Simulation summary

Calculations on AuIrMg2 (P4/mmm) with r2SCAN meta-GGA yield a field gradient Vzz (Mg) of 1.31 ×10²¹ V/m², a field gradient's asymmetry (Mg) of 0.82, a quadrupole coupling size (Mg) of 6.31 MHz and a highest NQR line (Mg) of 1.72 MHz. With HSE06 hybrid DFT, we obtain for FrIrF6 (C2/m) a computed least direct gap of 1.99 eV. Calculations on CaTe2F10 (C2/c) with r²SCAN+rVV10 yield a hole density of states mass of 6.1 m_e, an effective density of valence states at 300 K of 3.8e+20 per cm³ and a distance to the next valence band of 0.00 eV. Calculations on cesium tetrachloromanganate(II) (P2_1/m) with r²SCAN+U+rVV10 yield an electron mass (along b) of 0.60 m_e, an electron mass (at 14° from [101]) of 0.68 m_e and an electron mass (at 7° from [10−1]) of 0.79 m_e. With r2SCAN meta-GGA, we obtain for Sc2OsGa (P4/mmm) an interband ε2 (0.5 eV) of 20, an interband ε2 (0.75 eV) of 16, an interband ε2 (1 eV) of 5.8, an interband ε2 (1.25 eV) of 4.8, an interband ε2 (1.5 eV) of 16 and an interband ε2 (2 eV) of 32. With r2SCAN meta-GGA, we obtain for Ga2MgLa4 (R-3m) a mean Bader charge (La) of 0.91 e, a mean Bader charge (Mg) of 0.38 e and a mean Bader charge (Ga) of -2.01 e. Calculations on C3H14FGe2InN2O7 (P-1) with r2SCAN meta-GGA yield a r2SCAN gap without the coupling of 4.11 eV. With r2SCAN meta-GGA, we obtain for ZrYGe4 (Amm2) a unscreened plasma energy of free electrons of 3.96 eV, a least unscreened plasma energy over polarisations of 2.17 eV, a lowest plasmon of 16.60 eV, a sunlight absorbed by an opaque piece of 42 %, a daylight through a 10 nm film of 24 % and a width of hyperbolic range of 0.00 eV. With r2SCAN meta-GGA, we obtain for GaAu6Cu (I4/mmm) a quadrupole coupling size (Ga) of 2.88 MHz and a highest NQR line (Ga) of 1.44 MHz. With r2SCAN meta-GGA, we obtain for Pd5Pt6Ga (Immm) a unscreened plasma energy of free electrons of 4.70 eV, a least unscreened plasma energy over polarisations of 4.39 eV, a plasmonic quality −ε1/ε2 at 633 nm of 0.87, a sunlight absorbed by an opaque piece of 25 %, a daylight through a 10 nm film of 20 % and a width of hyperbolic range of 0.00 eV. With r²SCAN+rVV10, we obtain for potassium metathiosilicate (C2/m) a formation energy of -1.3 eV per atom. Calculations on Cs2PoBr2Cl4 (I4/mmm) with r²SCAN shifted to the HSE06 gap + SOC yield an onset of direct absorption at 1 per μm of 2.96 eV, a computed onset above band gap of 0.39 eV, an onset of direct absorption at 10 per μm of 2.97 eV, a direct absorption at 589 nm of 0.00 per μm and an efficiency of an ideal solar cell 0.5 μm thick by direct absorption of 4.3 %. With r2SCAN meta-GGA, we obtain for K2IrCl5·H2O (Pnma) a distance to the next valence band of 0.00 eV. Calculations on Al2Ga5Zn2 (Ima2) with r2SCAN meta-GGA yield a states at the Fermi level per eV per atom of its element (Zn 3d) of 0.011, a states at the Fermi level per eV per atom of its element (Ga 4s) of 0.084, a states at the Fermi level per eV per atom of its element (Ga 4p) of 0.30 and a states at the Fermi level per eV per atom of its element (Al 3p) of 0.23. Calculations on C13H8BrI2NO (P-1) with r²SCAN+rVV10 yield a quadrupole coupling size (N) of 3.82 MHz, a highest NQR line (N) of 2.87 MHz, a field gradient Vzz (Br) of 73.2 ×10²¹ V/m², a field gradient's asymmetry (Br) of 0.07, a quadrupole coupling size (Br) of 546 MHz and a highest NQR line (Br) of 273 MHz. With r2SCAN meta-GGA, we obtain for Cr4WNb (F-43m) a mean Bader basin volume (Nb) of 13.8 Å³, a mean Bader basin volume (W) of 18.4 Å³ and a mean Bader basin volume (Cr) of 11.9 Å³.